DFT results

[r²SCAN] Ni2RuTaO6 (space group R3): magnetic moment = 0.1 μB per atom
[optB88-vdW] monoclinic MoSeTe (space group Pm): density of states within about 0.4 eV of the Fermi level = 0.333 states/eV per atom